Calculated properties

Formula, Symmetry, System, Theory, Remark, Result
O7 Ta2 Zn2, C2/c, electrons, HSE06+SOC, -, S at carrier concentration 1e+18 cm⁻³ and T = 900 K -717 μV/K; S at carrier concentration 1e+19 cm⁻³ and T = 900 K -519 μV/K; S at carrier concentration 1e+20 cm⁻³ and T = 900 K -322 μV/K; S at carrier concentration 1e+21 cm⁻³ and T = 900 K -133 μV/K
Li2La2Ti3O10, I4/mmm, electrons, HSE06+SOC, -, S at carrier concentration 1e+18 cm⁻³ and T = 900 K -572 μV/K; S at carrier concentration 1e+19 cm⁻³ and T = 900 K -374 μV/K; S at carrier concentration 1e+20 cm⁻³ and T = 900 K -180 μV/K; S at carrier concentration 1e+21 cm⁻³ and T = 900 K -73 μV/K
CdZnSeS, P3m1, holes, HSE06+SOC, -, S at carrier concentration 1e+18 cm⁻³ and T = 900 K 677 μV/K; S at carrier concentration 1e+19 cm⁻³ and T = 900 K 480 μV/K; S at carrier concentration 1e+20 cm⁻³ and T = 900 K 290 μV/K; S at carrier concentration 1e+21 cm⁻³ and T = 900 K 134 μV/K
Ca5Si3, I4/mcm, holes, r²SCAN+SOC, "The undoped crystal's own electrons and holes change the coefficient by 10 μV/K or more up to 10²¹ per cm³ at 300 K, up to 10²¹ at 600 K and up to 10²¹ at 900 K, and the second set's often at heavier doping and lower temperature too. Those values, of which some even have their sign reversed, hang on the overlap, and on giving electrons and holes the same relaxation time. r2SCAN can close a real gap. HSE06 gives these bands no gap", S at carrier concentration 1e+18 cm⁻³ and T = 900 K -33 μV/K; S at carrier concentration 1e+19 cm⁻³ and T = 900 K -32 μV/K; S at carrier concentration 1e+20 cm⁻³ and T = 900 K -27 μV/K; S at carrier concentration 1e+21 cm⁻³ and T = 900 K 20 μV/K
Be3 F9 Rb1 Zn1, P-6c2, holes, HSE06+SOC, "The holes are so heavy that they may hop rather than move in bands, which the calculation assumes", S at carrier concentration 1e+18 cm⁻³ and T = 900 K 853 μV/K; S at carrier concentration 1e+19 cm⁻³ and T = 900 K 654 μV/K; S at carrier concentration 1e+20 cm⁻³ and T = 900 K 456 μV/K; S at carrier concentration 1e+21 cm⁻³ and T = 900 K 255 μV/K
BaSrMgAsP, Cmc21, electrons, r²SCAN+SOC, -, S at carrier concentration 1e+18 cm⁻³ and T = 900 K -558 μV/K; S at carrier concentration 1e+19 cm⁻³ and T = 900 K -362 μV/K; S at carrier concentration 1e+20 cm⁻³ and T = 900 K -181 μV/K; S at carrier concentration 1e+21 cm⁻³ and T = 900 K -87 μV/K
O20 Sn3 Ti7, Cmmm, electrons, HSE06+SOC, -, S at carrier concentration 1e+18 cm⁻³ and T = 900 K -672 μV/K; S at carrier concentration 1e+19 cm⁻³ and T = 900 K -474 μV/K; S at carrier concentration 1e+20 cm⁻³ and T = 900 K -280 μV/K; S at carrier concentration 1e+21 cm⁻³ and T = 900 K -119 μV/K
N4 Ta2 Zn1, Fd-3m, electrons, HSE06+SOC, -, S at carrier concentration 1e+18 cm⁻³ and T = 900 K -526 μV/K; S at carrier concentration 1e+19 cm⁻³ and T = 900 K -334 μV/K; S at carrier concentration 1e+20 cm⁻³ and T = 900 K -156 μV/K
F1 Sb3 Sr5, I4/mcm, holes, r²SCAN+SOC, "The undoped crystal's own electrons and holes change the coefficient by 10 μV/K or more up to 10¹⁸ per cm³ at 900 K, and the second set's often at heavier doping and lower temperature too. Those values hang on the gap, and on giving electrons and holes the same relaxation time. r2SCAN usually makes a gap too narrow. HSE06 gives these bands a gap of 0.99 eV", S at carrier concentration 1e+18 cm⁻³ and T = 900 K 380 μV/K; S at carrier concentration 1e+19 cm⁻³ and T = 900 K 361 μV/K; S at carrier concentration 1e+20 cm⁻³ and T = 900 K 188 μV/K; S at carrier concentration 1e+21 cm⁻³ and T = 900 K 65 μV/K
silver orthosilicate, P4_2/n, electrons, r²SCAN+SOC, "The undoped crystal's own electrons and holes change the coefficient by 10 μV/K or more up to 10¹⁸ per cm³ at 900 K, and the second set's often at heavier doping and lower temperature too. Those values hang on the gap, and on giving electrons and holes the same relaxation time. r2SCAN usually makes a gap too narrow. HSE06 gives these bands a gap of 1.84 eV", S at carrier concentration 1e+18 cm⁻³ and T = 900 K -504 μV/K; S at carrier concentration 1e+19 cm⁻³ and T = 900 K -418 μV/K; S at carrier concentration 1e+20 cm⁻³ and T = 900 K -228 μV/K; S at carrier concentration 1e+21 cm⁻³ and T = 900 K -75 μV/K
Ag3 O8 P2 Sc1, C2/m, holes, r²SCAN+SOC, "The holes are so heavy that they may hop rather than move in bands, which the calculation assumes", S at carrier concentration 1e+18 cm⁻³ and T = 900 K 813 μV/K; S at carrier concentration 1e+19 cm⁻³ and T = 900 K 615 μV/K; S at carrier concentration 1e+20 cm⁻³ and T = 900 K 416 μV/K; S at carrier concentration 1e+21 cm⁻³ and T = 900 K 212 μV/K
MgZnTe2, Pmn21, holes, r²SCAN+SOC, -, S at carrier concentration 1e+18 cm⁻³ and T = 900 K 651 μV/K; S at carrier concentration 1e+19 cm⁻³ and T = 900 K 453 μV/K; S at carrier concentration 1e+20 cm⁻³ and T = 900 K 260 μV/K; S at carrier concentration 1e+21 cm⁻³ and T = 900 K 97 μV/K
Ag3 S3 Se1 V1, R3m, holes, r²SCAN+SOC, "The undoped crystal's own electrons and holes change the coefficient by 10 μV/K or more up to 10¹⁸ per cm³ at 600 K and up to 10¹⁹ at 900 K, and the second set's often at heavier doping and lower temperature too. Those values hang on the gap, and on giving electrons and holes the same relaxation time. r2SCAN usually makes a gap too narrow. HSE06 gives these bands a gap of 1.67 eV", S at carrier concentration 1e+18 cm⁻³ and T = 900 K 453 μV/K; S at carrier concentration 1e+19 cm⁻³ and T = 900 K 481 μV/K; S at carrier concentration 1e+20 cm⁻³ and T = 900 K 334 μV/K; S at carrier concentration 1e+21 cm⁻³ and T = 900 K 150 μV/K
La3Ge3Cl2, C2/m, holes, r²SCAN+SOC, "The undoped crystal's own electrons and holes change the coefficient by 10 μV/K or more up to 10²¹ per cm³ at 300 K, up to 10²¹ at 600 K and up to 10²¹ at 900 K, and the second set's often at heavier doping and lower temperature too. Those values, of which some even have their sign reversed, hang on the overlap, and on giving electrons and holes the same relaxation time. r2SCAN can close a real gap. HSE06 gives these bands no gap", S at carrier concentration 1e+18 cm⁻³ and T = 900 K -32 μV/K; S at carrier concentration 1e+19 cm⁻³ and T = 900 K -32 μV/K; S at carrier concentration 1e+20 cm⁻³ and T = 900 K -33 μV/K; S at carrier concentration 1e+21 cm⁻³ and T = 900 K -41 μV/K
Bi2 I1 Nd1 O4, P4/mmm, electrons, r²SCAN+SOC, -, S at carrier concentration 1e+18 cm⁻³ and T = 900 K -480 μV/K; S at carrier concentration 1e+19 cm⁻³ and T = 900 K -286 μV/K; S at carrier concentration 1e+20 cm⁻³ and T = 900 K -115 μV/K
Cd4 Mg1 O5, I4/m, holes, r²SCAN+SOC, "The undoped crystal's own electrons and holes change the coefficient by 10 μV/K or more up to 10¹⁹ per cm³ at 600 K and up to 10²⁰ at 900 K, and the second set's often at heavier doping and lower temperature too. Those values, of which some even have their sign reversed, hang on the gap, and on giving electrons and holes the same relaxation time. r2SCAN usually makes a gap too narrow. HSE06 gives these bands a gap of 1.33 eV", S at carrier concentration 1e+18 cm⁻³ and T = 900 K -171 μV/K; S at carrier concentration 1e+19 cm⁻³ and T = 900 K 51 μV/K; S at carrier concentration 1e+20 cm⁻³ and T = 900 K 428 μV/K; S at carrier concentration 1e+21 cm⁻³ and T = 900 K 250 μV/K
arsenic triselenide, P-1, electrons, r²SCAN+SOC, -, S at carrier concentration 1e+18 cm⁻³ and T = 900 K -662 μV/K; S at carrier concentration 1e+19 cm⁻³ and T = 900 K -465 μV/K; S at carrier concentration 1e+20 cm⁻³ and T = 900 K -270 μV/K; S at carrier concentration 1e+21 cm⁻³ and T = 900 K -97 μV/K
F2 K3 Na1 O6 P2, P-3m1, electrons, HSE06+SOC, -, S at carrier concentration 1e+18 cm⁻³ and T = 900 K -553 μV/K; S at carrier concentration 1e+19 cm⁻³ and T = 900 K -356 μV/K; S at carrier concentration 1e+20 cm⁻³ and T = 900 K -171 μV/K
Cd1 Hg1 Te2, P-4m2, electrons, HSE06+SOC, -, S at carrier concentration 1e+18 cm⁻³ and T = 900 K -222 μV/K; S at carrier concentration 1e+19 cm⁻³ and T = 900 K -122 μV/K
F4 Ge2 O1, Cc, holes, r²SCAN+SOC, "The holes are so heavy that they may hop rather than move in bands, which the calculation assumes", S at carrier concentration 1e+18 cm⁻³ and T = 900 K 828 μV/K; S at carrier concentration 1e+19 cm⁻³ and T = 900 K 629 μV/K; S at carrier concentration 1e+20 cm⁻³ and T = 900 K 431 μV/K; S at carrier concentration 1e+21 cm⁻³ and T = 900 K 235 μV/K
BaLaAuSe2S, Cmcm, holes, HSE06+SOC, -, S at carrier concentration 1e+18 cm⁻³ and T = 900 K 665 μV/K; S at carrier concentration 1e+19 cm⁻³ and T = 900 K 468 μV/K; S at carrier concentration 1e+20 cm⁻³ and T = 900 K 282 μV/K; S at carrier concentration 1e+21 cm⁻³ and T = 900 K 142 μV/K
O12 Sc6 W1, R-3, electrons, HSE06+SOC, "The electrons are so heavy that they may hop rather than move in bands, which the calculation assumes", S at carrier concentration 1e+18 cm⁻³ and T = 900 K -814 μV/K; S at carrier concentration 1e+19 cm⁻³ and T = 900 K -616 μV/K; S at carrier concentration 1e+20 cm⁻³ and T = 900 K -417 μV/K; S at carrier concentration 1e+21 cm⁻³ and T = 900 K -216 μV/K
Hf1 Pd4 Sb4 Ti2, I-42m, electrons, r²SCAN+SOC, "The undoped crystal's own electrons and holes change the coefficient by 10 μV/K or more up to 10¹⁸ per cm³ at 600 K and up to 10¹⁹ at 900 K, and the second set's often at heavier doping and lower temperature too. Those values, of which some even have their sign reversed, hang on the gap, and on giving electrons and holes the same relaxation time", S at carrier concentration 1e+18 cm⁻³ and T = 900 K 26 μV/K; S at carrier concentration 1e+19 cm⁻³ and T = 900 K -282 μV/K; S at carrier concentration 1e+20 cm⁻³ and T = 900 K -377 μV/K; S at carrier concentration 1e+21 cm⁻³ and T = 900 K -192 μV/K
As4 Si1 Sn1 Zn2, I-4, electrons, HSE06+SOC, -, S at carrier concentration 1e+18 cm⁻³ and T = 900 K -518 μV/K; S at carrier concentration 1e+19 cm⁻³ and T = 900 K -336 μV/K; S at carrier concentration 1e+20 cm⁻³ and T = 900 K -202 μV/K; S at carrier concentration 1e+21 cm⁻³ and T = 900 K -109 μV/K
Al2 F2 Ge1 O4, Pnma, holes, HSE06+SOC, -, S at carrier concentration 1e+18 cm⁻³ and T = 900 K 760 μV/K; S at carrier concentration 1e+19 cm⁻³ and T = 900 K 562 μV/K; S at carrier concentration 1e+20 cm⁻³ and T = 900 K 364 μV/K; S at carrier concentration 1e+21 cm⁻³ and T = 900 K 175 μV/K
O6 Sn1 Sr4, R-3c, holes, r²SCAN+SOC, "The holes are so heavy that they may hop rather than move in bands, which the calculation assumes", S at carrier concentration 1e+18 cm⁻³ and T = 900 K 886 μV/K; S at carrier concentration 1e+19 cm⁻³ and T = 900 K 688 μV/K; S at carrier concentration 1e+20 cm⁻³ and T = 900 K 490 μV/K; S at carrier concentration 1e+21 cm⁻³ and T = 900 K 291 μV/K
Cr1 La6 O12, R-3, electrons, HSE06+SOC, "The electrons are so heavy that they may hop rather than move in bands, which the calculation assumes", S at carrier concentration 1e+18 cm⁻³ and T = 900 K -828 μV/K; S at carrier concentration 1e+19 cm⁻³ and T = 900 K -630 μV/K; S at carrier concentration 1e+20 cm⁻³ and T = 900 K -431 μV/K; S at carrier concentration 1e+21 cm⁻³ and T = 900 K -230 μV/K
Ba1 Mg1 P2 Sr1, Cmc2_1, electrons, HSE06+SOC, -, S at carrier concentration 1e+18 cm⁻³ and T = 900 K -550 μV/K; S at carrier concentration 1e+19 cm⁻³ and T = 900 K -353 μV/K; S at carrier concentration 1e+20 cm⁻³ and T = 900 K -174 μV/K; S at carrier concentration 1e+21 cm⁻³ and T = 900 K -85 μV/K
Rb1 Sb2 Se4, P-1, electrons, r²SCAN+SOC, "The undoped crystal's own electrons and holes change the coefficient by 10 μV/K or more up to 10¹⁸ per cm³ at 900 K, and the second set's often at heavier doping and lower temperature too. Those values hang on the gap, and on giving electrons and holes the same relaxation time. r2SCAN usually makes a gap too narrow. HSE06 gives these bands a gap of 1.56 eV", S at carrier concentration 1e+18 cm⁻³ and T = 900 K -676 μV/K; S at carrier concentration 1e+19 cm⁻³ and T = 900 K -499 μV/K; S at carrier concentration 1e+20 cm⁻³ and T = 900 K -304 μV/K; S at carrier concentration 1e+21 cm⁻³ and T = 900 K -128 μV/K
silver niobate, Cmcm, holes, HSE06+SOC, -, S at carrier concentration 1e+18 cm⁻³ and T = 900 K 874 μV/K; S at carrier concentration 1e+19 cm⁻³ and T = 900 K 675 μV/K; S at carrier concentration 1e+20 cm⁻³ and T = 900 K 477 μV/K; S at carrier concentration 1e+21 cm⁻³ and T = 900 K 283 μV/K
Ga2Al4O8(O2), Pnnm, electrons, r²SCAN+SOC, -, S at carrier concentration 1e+18 cm⁻³ and T = 900 K -725 μV/K; S at carrier concentration 1e+19 cm⁻³ and T = 900 K -527 μV/K; S at carrier concentration 1e+20 cm⁻³ and T = 900 K -329 μV/K; S at carrier concentration 1e+21 cm⁻³ and T = 900 K -136 μV/K
Bi1 O6 Y3, R-3, electrons, r²SCAN+SOC, "The electrons are so heavy that they may hop rather than move in bands, which the calculation assumes", S at carrier concentration 1e+18 cm⁻³ and T = 900 K -756 μV/K; S at carrier concentration 1e+19 cm⁻³ and T = 900 K -558 μV/K; S at carrier concentration 1e+20 cm⁻³ and T = 900 K -358 μV/K; S at carrier concentration 1e+21 cm⁻³ and T = 900 K -149 μV/K